Relaxed structures from a DFT study of interstitial Na at the perfect screw dislocation in ZnTe (F-43m)

They can include metastable forms and reference structures, such as a clean host or a free molecule. Learned potentials proposed many of the starting structures, and made any amorphous part.

The defect in the dipole's cell (NaTe288Zn288, charge -3), relaxed in r2SCAN:
577
Lattice="22.9788 -21.1906 2.1604 22.2197 21.1906 -2.162 0 0 17.2967" pbc="T T T"
Zn 32.441 11.065 -1.016
Te 14.894 10.068 -0.862
Te 29.924 10.219 -0.812
Zn 17.388 10.955 -0.686
Te 17.387 13.604 -0.655
Zn 27.382 14.608 -0.653
Te 19.923 6.563 -0.575
Te 27.435 6.661 -0.627
Te 22.405 10.13 -0.6
Zn 24.897 11.043 -0.634
Te 24.89 13.691 -0.567
Zn 22.408 7.479 -0.543
Zn 19.874 14.515 -0.549
Zn 19.936 3.91 -0.392
Te 19.853 17.161 -0.391
Zn 22.334 18.082 -0.364
Te 22.264 20.724 -0.09
Zn 25.039 0.46 -0.015
Te 29.912 -0.46 0.137
Zn 17.615 0.361 0.061
Zn 22.697 -3.12 0.349
Te 15.181 -0.549 0.343
Te 6.152 3.124 0.26
Te 20.219 -4.036 0.427
Te 27.738 -3.953 0.455
Zn 38.769 3.878 0.485
Zn 8.64 4.032 0.488
Zn 30.26 -3.108 0.616
Zn 15.207 -3.151 0.691
Te 36.278 2.964 0.709
Te 8.606 6.677 0.688
Te 32.829 -7.527 0.887
Zn 33.717 7.497 0.984
Te 11.116 10.137 1.01
Zn 12.715 -6.592 1.071
Zn 11.117 7.485 1.076
Te 33.706 10.153 1.103
Zn 35.352 -6.722 1.21
Te 12.702 -3.95 1.201
Te 10.209 -7.477 1.279
Te 35.358 -4.095 1.254
Te 31.179 6.74 1.302
Zn 13.631 10.96 1.269
Te 13.668 2.93 1.352
Zn 31.15 4.12 1.439
Te 16.159 6.515 1.428
Zn 28.659 11.095 1.376
Zn 26.174 7.527 1.545
Te 18.651 10.08 1.491
Te 26.166 10.178 1.514
Te 28.655 13.738 1.477
Zn 16.124 14.49 1.496
Zn 37.836 -3.167 1.622
Zn 7.645 -3.042 1.562
Zn 16.134 3.843 1.614
Te 23.683 6.617 1.626
Zn 18.645 7.423 1.564
Zn 21.139 10.993 1.56
Te 21.136 13.643 1.607
Zn 23.625 14.561 1.611
Te 5.141 -3.941 1.684
Te 28.683 3.148 1.706
Zn 10.011 0.531 1.751
Te 21.232 3.046 1.806
Zn 23.709 3.968 1.806
Te 23.602 17.206 1.772
Te 7.536 -0.402 1.884
Zn 2.518 0.457 2.04
Te 37.791 -0.558 2.05
Zn 40.236 0.369 2.106
Te 26.226 -0.445 2.2
Zn 21.342 0.409 2.175
Zn 28.648 0.526 2.193
Te 18.89 -0.521 2.257
Te 21.635 -18.135 2.446
Zn 24.119 -17.221 2.412
Zn 4.895 4.005 2.441
Te 23.956 -4.001 2.537
Zn 13.792 0.368 2.483
Te 24.076 -14.573 2.614
Zn 18.95 -3.154 2.583
Zn 26.439 -3.082 2.567
Te 40.074 3.006 2.586
Zn 19.031 -13.752 2.713
Zn 26.57 -13.67 2.657
Te 26.554 -11.019 2.738
Zn 21.517 -10.201 2.731
Te 21.507 -7.553 2.721
Zn 23.997 -6.648 2.688
Te 9.893 3.126 2.652
Te 16.533 -14.646 2.846
Te 19.022 -11.101 2.825
Te 29.046 -7.471 2.807
Te 16.475 -4.055 2.83
Te 31.577 -3.945 2.827
Zn 29.053 -10.119 2.858
Zn 16.488 -6.689 2.898
Zn 31.558 -6.59 2.988
Zn 34.901 3.921 3.041
Zn 13.992 -10.167 3.07
Te 34.152 -0.485 3.14
Te 34.98 6.586 3.094
Te 13.978 -7.52 3.187
Zn 34.097 -3.05 3.342
Te 12.386 6.592 3.291
Zn 32.445 11.073 3.307
Te 36.61 -7.585 3.41
Zn 11.44 -2.984 3.431
Zn 12.375 3.939 3.364
Zn 8.945 -6.563 3.483
Te 32.409 3.141 3.484
Zn 14.899 7.414 3.549
Zn 29.919 7.601 3.498
Te 14.897 10.069 3.457
Te 29.924 10.239 3.515
Zn 17.389 10.961 3.636
Te 8.932 -3.918 3.67
Te 11.441 -0.36 3.732
Te 19.925 6.564 3.749
Te 27.436 6.672 3.706
Te 22.407 10.131 3.723
Zn 24.897 11.048 3.684
Te 17.388 13.61 3.664
Zn 27.384 14.608 3.668
Te 39.087 -4.059 3.798
Te 17.466 2.988 3.844
Zn 22.411 7.479 3.778
Te 24.89 13.695 3.755
Zn 19.875 14.518 3.773
Zn 3.872 -3.065 3.881
Zn 41.564 -3.146 3.944
Zn 19.939 3.91 3.932
Zn 27.464 4.021 3.89
Te 19.856 17.164 3.926
Te 24.979 3.101 3.991
Zn 22.337 18.082 3.957
Zn 6.268 0.494 4.106
Te 41.5 -0.506 4.246
Te 3.787 -0.424 4.159
Te 22.269 20.725 4.221
Te 29.921 -0.471 4.274
Zn 36.315 0.302 4.307
Zn 43.968 0.417 4.262
Te 22.582 -0.479 4.377
Zn 17.619 0.363 4.389
Zn 25.031 0.462 4.35
Te 25.386 -18.095 4.546
Zn 20.336 -17.268 4.645
Zn 32.317 0.606 4.62
Te 6.154 3.126 4.583
Zn 22.693 -3.119 4.679
Te 15.185 -0.547 4.67
Te 20.31 -14.618 4.845
Te 27.83 -14.536 4.816
Zn 22.802 -13.713 4.791
Te 20.217 -4.036 4.755
Te 27.708 -3.974 4.768
Zn 38.739 3.882 4.81
Zn 8.64 4.037 4.811
Te 22.787 -11.064 4.884
Zn 25.282 -10.163 4.894
Te 25.264 -7.516 4.862
Zn 20.243 -6.68 4.886
Zn 27.759 -6.616 4.941
Zn 30.197 -3.064 4.857
Zn 30.325 -13.64 4.993
Te 30.316 -10.992 5.042
Zn 17.758 -10.218 5.01
Te 17.753 -7.575 5.042
Zn 15.21 -3.149 5.016
Te 36.258 2.964 5.038
Te 8.607 6.682 5.011
Zn 15.266 -13.738 5.053
Te 15.253 -11.081 5.193
Te 32.824 -7.493 5.198
Zn 32.828 -10.143 5.287
Zn 33.723 7.522 5.309
Te 11.114 10.148 5.328
Zn 12.718 -6.587 5.395
Zn 11.116 7.495 5.397
Te 33.712 10.176 5.429
Zn 35.337 -6.661 5.527
Te 35.343 -4.024 5.533
Te 12.705 -3.946 5.525
Te 10.212 -7.47 5.602
Te 31.196 6.745 5.618
Zn 13.632 10.968 5.58
Te 13.669 2.932 5.677
Zn 31.256 4.107 5.691
Zn 28.66 11.109 5.704
Te 16.16 6.519 5.751
Te 18.651 10.085 5.813
Te 26.165 10.198 5.837
Te 28.656 13.749 5.803
Zn 16.123 14.496 5.813
Zn 7.645 -3.04 5.885
Zn 16.135 3.846 5.937
Zn 18.646 7.427 5.887
Zn 26.166 7.553 5.86
Zn 21.14 10.996 5.882
Te 21.135 13.647 5.931
Zn 23.625 14.561 5.936
Te 5.141 -3.941 6.007
Zn 37.819 -3.151 5.962
Te 28.764 3.142 6.027
Te 23.684 6.624 5.951
Zn 10.011 0.532 6.073
Te 21.233 3.05 6.133
Zn 23.709 3.974 6.129
Te 23.599 17.207 6.097
Te 7.535 -0.401 6.208
Te 37.747 -0.527 6.363
Zn 40.209 0.393 6.427
Zn 2.522 0.459 6.358
Zn 28.769 0.486 6.386
Te 26.3 -0.428 6.533
Zn 21.342 0.415 6.513
Te 18.893 -0.517 6.588
Zn 24.115 -17.221 6.733
Te 21.63 -18.135 6.765
Zn 13.794 0.37 6.808
Zn 4.895 4.006 6.763
Te 24.076 -14.572 6.936
Te 23.967 -3.993 6.863
Zn 18.957 -3.15 6.912
Zn 26.449 -3.065 6.886
Zn 32.667 0.807 6.894
Te 40.077 3.024 6.903
Zn 19.032 -13.749 7.035
Zn 26.57 -13.667 6.981
Te 21.513 -7.547 7.046
Zn 24.004 -6.64 7.012
Te 9.893 3.128 6.974
Te 19.027 -11.096 7.149
Te 26.555 -11.015 7.061
Zn 21.521 -10.196 7.055
Te 29.05 -7.464 7.127
Te 31.554 -3.91 7.108
Te 16.536 -14.639 7.169
Zn 29.055 -10.113 7.182
Zn 16.493 -6.682 7.224
Te 16.481 -4.049 7.156
Zn 31.557 -6.556 7.302
Zn 35.024 3.979 7.315
Zn 13.999 -10.155 7.394
Te 35.014 6.638 7.416
Te 13.983 -7.509 7.512
Zn 34.095 -3.112 7.645
Te 12.386 6.596 7.61
Zn 32.449 11.083 7.633
Te 36.611 -7.579 7.711
Zn 12.374 3.943 7.686
Zn 8.948 -6.558 7.806
Zn 11.441 -2.98 7.755
Zn 29.933 7.607 7.8
Te 14.893 10.077 7.777
Te 29.929 10.246 7.839
Te 32.504 3.318 7.856
Zn 14.898 7.421 7.87
Te 8.934 -3.914 7.993
Te 27.44 6.705 8.013
Te 22.407 10.135 8.047
Zn 17.386 10.965 7.958
Zn 24.899 11.048 8.015
Te 17.383 13.614 7.985
Zn 27.385 14.609 7.996
Te 39.1 -4.052 8.113
Te 11.441 -0.356 8.055
Zn 27.472 4.067 8.134
Te 19.925 6.569 8.073
Zn 22.411 7.485 8.101
Te 24.891 13.695 8.082
Zn 19.87 14.522 8.096
Zn 3.87 -3.066 8.206
Te 17.465 2.991 8.167
Zn 41.575 -3.139 8.26
Te 24.999 3.11 8.308
Zn 19.936 3.916 8.254
Te 19.849 17.17 8.253
Zn 22.333 18.085 8.283
Te 34.16 -0.661 8.416
Zn 6.264 0.493 8.43
Te 41.522 -0.496 8.541
Te 3.781 -0.424 8.483
Te 22.26 20.729 8.548
Te 30.121 -0.392 8.553
Zn 36.52 0.343 8.634
Zn 43.987 0.424 8.571
Te 22.612 -0.47 8.704
Zn 17.618 0.367 8.716
Zn 25.063 0.467 8.66
Te 25.387 -18.093 8.866
Te 6.152 3.125 8.906
Zn 20.342 -17.26 8.964
Zn 22.714 -3.111 9.007
Te 15.185 -0.543 8.995
Te 27.831 -14.535 9.139
Zn 22.808 -13.705 9.114
Te 20.234 -4.025 9.082
Te 27.748 -3.946 9.082
Zn 38.777 3.901 9.137
Zn 8.639 4.035 9.134
Te 20.316 -14.609 9.168
Te 22.796 -11.054 9.208
Zn 25.291 -10.149 9.217
Te 25.281 -7.499 9.186
Zn 20.256 -6.668 9.21
Zn 30.233 -3.004 9.173
Zn 30.326 -13.639 9.317
Zn 17.774 -10.201 9.334
Zn 27.779 -6.595 9.26
Zn 15.212 -3.145 9.341
Te 8.605 6.68 9.334
Zn 15.293 -13.703 9.374
Te 30.316 -10.99 9.365
Te 17.766 -7.559 9.367
Te 36.308 2.979 9.351
Te 15.271 -11.052 9.518
Te 32.829 -7.487 9.512
Zn 32.825 -10.135 9.606
Zn 33.745 7.539 9.632
Te 11.113 10.144 9.646
Zn 12.721 -6.581 9.72
Zn 11.115 7.492 9.718
Te 12.707 -3.941 9.85
Te 33.719 10.189 9.755
Te 10.214 -7.461 9.928
Zn 35.365 -6.72 9.865
Te 35.388 -4.106 9.863
Zn 13.634 10.949 9.917
Te 13.666 2.933 9.999
Te 31.202 6.798 9.951
Zn 28.663 11.099 10.033
Zn 31.302 4.19 10.088
Te 16.157 6.52 10.072
Te 18.649 10.085 10.134
Te 28.656 13.742 10.13
Zn 16.125 14.483 10.146
Zn 7.645 -3.041 10.209
Zn 18.643 7.429 10.209
Zn 26.177 7.537 10.196
Te 26.168 10.186 10.166
Zn 21.138 10.997 10.205
Te 5.141 -3.94 10.332
Zn 37.837 -3.168 10.285
Zn 28.575 0.701 10.252
Te 28.751 3.281 10.329
Zn 16.131 3.848 10.259
Te 23.686 6.628 10.273
Te 21.134 13.648 10.252
Zn 23.624 14.562 10.259
Zn 10.008 0.532 10.397
Na 32.245 0.698 10.427
Zn 23.708 3.981 10.436
Te 23.6 17.209 10.419
Te 7.533 -0.401 10.53
Te 21.234 3.054 10.452
Te 37.893 -0.537 10.698
Zn 2.516 0.458 10.683
Zn 21.352 0.419 10.834
Zn 40.321 0.402 10.757
Te 18.9 -0.513 10.91
Te 26.341 -0.429 10.879
Te 21.638 -18.128 11.084
Zn 24.122 -17.215 11.055
Zn 13.788 0.372 11.131
Zn 4.895 4.005 11.087
Te 24.002 -3.975 11.191
Zn 18.96 -3.146 11.234
Zn 26.507 -3.091 11.22
Te 40.11 3.031 11.227
Te 24.081 -14.566 11.26
Zn 26.574 -13.662 11.304
Zn 24.02 -6.627 11.337
Te 9.891 3.127 11.298
Zn 19.047 -13.736 11.36
Te 26.56 -11.009 11.384
Zn 21.533 -10.185 11.379
Te 21.528 -7.535 11.37
Te 29.06 -7.455 11.449
Te 31.577 -3.898 11.449
Te 16.553 -14.622 11.493
Te 19.039 -11.084 11.473
Zn 29.06 -10.106 11.505
Zn 16.498 -6.676 11.548
Te 16.484 -4.044 11.48
Zn 31.567 -6.547 11.616
Zn 34.98 3.953 11.63
Zn 14.007 -10.145 11.719
Te 35.011 6.614 11.736
Te 13.988 -7.501 11.837
Te 12.384 6.592 11.934
Zn 34.147 -3.181 11.972
Zn 12.372 3.941 12.01
Zn 32.447 11.076 11.962
Te 36.616 -7.601 12.062
Zn 8.947 -6.56 12.134
Zn 11.439 -2.981 12.08
Te 32.499 3.173 12.146
Te 14.897 10.062 12.108
Te 34.322 -0.587 12.204
Zn 14.899 7.409 12.198
Zn 29.931 7.596 12.156
Te 29.926 10.235 12.175
Te 8.932 -3.915 12.319
Zn 17.39 10.954 12.284
Zn 24.897 11.047 12.337
Te 17.391 13.602 12.312
Zn 27.383 14.608 12.319
Te 11.437 -0.357 12.38
Te 19.922 6.569 12.395
Te 27.442 6.673 12.358
Zn 22.407 7.484 12.425
Te 22.405 10.135 12.37
Te 24.889 13.694 12.405
Zn 19.876 14.515 12.422
Te 39.095 -4.064 12.453
Zn 3.871 -3.065 12.53
Te 17.462 2.992 12.488
Zn 27.448 4.021 12.526
Zn 41.571 -3.145 12.596
Te 24.972 3.114 12.63
Zn 19.933 3.916 12.574
Te 19.858 17.161 12.578
Zn 22.339 18.081 12.608
Te 3.782 -0.424 12.805
Zn 6.265 0.493 12.753
Te 41.532 -0.503 12.907
Zn 36.619 0.333 12.938
Zn 43.995 0.421 12.916
Te 22.275 20.724 12.88
Te 22.625 -0.469 13.019
Zn 17.611 0.367 13.033
Zn 25.076 0.49 13.002
Te 25.386 -18.093 13.19
Te 6.151 3.124 13.231
Zn 20.367 -17.248 13.29
Zn 22.717 -3.111 13.327
Te 15.179 -0.545 13.317
Te 30.416 -0.433 13.312
Zn 22.818 -13.698 13.439
Te 20.236 -4.025 13.402
Te 27.794 -3.934 13.428
Te 20.327 -14.6 13.494
Te 27.83 -14.536 13.463
Te 22.802 -11.048 13.533
Zn 25.297 -10.144 13.541
Te 25.292 -7.492 13.511
Zn 20.257 -6.668 13.532
Zn 38.797 3.904 13.453
Zn 8.638 4.033 13.459
Zn 30.325 -13.642 13.64
Zn 27.792 -6.586 13.583
Zn 30.315 -3.046 13.59
Te 36.325 2.966 13.645
Zn 15.29 -13.712 13.695
Te 30.314 -10.993 13.688
Zn 17.773 -10.203 13.657
Te 17.766 -7.561 13.69
Zn 15.209 -3.147 13.664
Te 8.604 6.678 13.658
Te 15.268 -11.06 13.842
Te 32.822 -7.499 13.836
Zn 32.827 -10.148 13.927
Zn 33.723 7.498 13.945
Zn 12.718 -6.585 14.045
Zn 11.115 7.487 14.043
Te 11.112 10.139 13.972
Te 33.707 10.154 14.079
Zn 35.347 -6.717 14.194
Te 35.353 -4.087 14.225
Te 12.704 -3.945 14.174
Zn 32.86 -0.369 14.236
Zn 13.632 10.944 14.239
Te 10.212 -7.468 14.254
Te 13.667 2.932 14.324
Zn 31.185 4.039 14.279
Te 31.199 6.689 14.274
Te 16.158 6.516 14.402
Zn 28.656 11.104 14.357
Zn 7.644 -3.041 14.534
Zn 18.644 7.424 14.537
Zn 26.168 7.537 14.52
Te 18.65 10.081 14.463
Te 26.164 10.186 14.489
Zn 21.139 10.993 14.532
Te 28.654 13.744 14.454
Zn 16.129 14.47 14.468
Zn 37.827 -3.198 14.622
Zn 16.133 3.844 14.586
Te 23.678 6.626 14.597
Te 21.135 13.644 14.581
Zn 23.625 14.559 14.585
Te 5.139 -3.941 14.656
Zn 10.008 0.531 14.722
Te 28.722 3.107 14.673
Te 23.6 17.205 14.747
Te 21.223 3.049 14.773
Zn 23.693 3.979 14.774
Te 7.532 -0.402 14.856
Zn 2.527 0.458 15.011
Te 37.828 -0.562 15.062
Zn 21.338 0.411 15.141
Zn 40.276 0.39 15.105
Zn 28.804 0.457 15.133
Te 18.889 -0.52 15.225
Te 26.334 -0.437 15.174
Te 21.642 -18.131 15.415
Zn 24.124 -17.218 15.383
Zn 4.896 4.003 15.413
Te 23.985 -3.99 15.512
Zn 26.473 -3.081 15.531
Zn 13.789 0.37 15.456
Te 24.078 -14.571 15.586
Zn 26.571 -13.67 15.629
Zn 18.953 -3.152 15.553
Te 40.095 3.019 15.556
Te 9.892 3.126 15.623
Zn 19.048 -13.738 15.685
Te 26.552 -11.02 15.71
Zn 21.529 -10.19 15.703
Te 21.521 -7.542 15.694
Zn 24.013 -6.639 15.659
Te 16.551 -14.626 15.816
Te 19.035 -11.088 15.798
Zn 29.05 -10.128 15.832
Te 29.04 -7.48 15.781
Te 16.477 -4.053 15.802
Te 31.55 -4.01 15.833
Zn 16.49 -6.687 15.87
Zn 35.06 3.908 15.919
Zn 13.994 -10.165 16.042
Zn 31.561 -6.653 15.976
Te 34.986 6.573 16.057
Te 13.979 -7.518 16.161
Zn 12.373 3.94 16.336
Te 12.384 6.593 16.26
Te 36.617 -7.605 16.377
Zn 34.06 -3.288 16.37
Zn 11.438 -2.983 16.405
Zn 29.923 7.575 16.449
Zn 8.946 -6.562 16.458
Te 34.094 -0.623 16.538
Te 32.455 3.274 16.494
Zn 14.897 7.413 16.524
Te 8.931 -3.918 16.643
Te 11.438 -0.359 16.704
Te 39.104 -4.08 16.773
Te 17.464 2.987 16.815
Zn 27.447 4.012 16.818
Zn 41.577 -3.151 16.915
Zn 3.87 -3.067 16.855
Te 24.966 3.098 16.947
Te 3.784 -0.425 17.135
Zn 6.266 0.492 17.08
Te 41.533 -0.511 17.225
Zn 36.535 0.398 17.244
Zn 43.993 0.419 17.235
Zn 32.088 0.816 17.151
Te 22.588 -0.481 17.33
Te 25.387 -18.095 17.518
Zn 20.359 -17.26 17.617
Te 20.317 -14.612 17.82
Te 27.829 -14.54 17.789
Zn 22.81 -13.707 17.764
Te 25.275 -7.506 17.837
Te 22.793 -11.058 17.858
Zn 25.289 -10.156 17.868
Zn 20.245 -6.679 17.856
Zn 27.772 -6.604 17.916
Zn 15.273 -13.737 18.021
Zn 30.324 -13.648 17.966
Te 30.312 -11.001 18.015
Zn 17.76 -10.218 17.981
Te 17.754 -7.575 18.014
Te 15.254 -11.082 18.166
Zn 32.829 -10.172 18.263
